Calculated properties

r2SCAN gives Mn5Ga (Cmmm) a net magnetization of 0.0 μ_B/atom. r²SCAN+rVV10 gives Ba2BiSe6U (P21/c) a net magnetization of 0.0 μ_B/atom. r2SCAN gives MgO6Pt2Rh (Cmmm) a net magnetization of 0.0 μ_B/atom. r2SCAN gives CoIr2Si (Cmcm) a net magnetization of 0.6 μ_B/atom. r2SCAN predicts that Ga2IrY8 (C2/m) has a net magnetization of 0.0 μ_B/atom. r2SCAN predicts that Mo2CrMn5B2 (P4/mbm) has a net magnetization of 0.1 μ_B/atom. r²SCAN+U+rVV10 predicts that Cl12Cu5Fe (P-1) has a net magnetization of 0.0 μ_B/atom. r²SCAN+U predicts that O6TaV2 (P1) has a net magnetization of 0.0 μ_B/atom.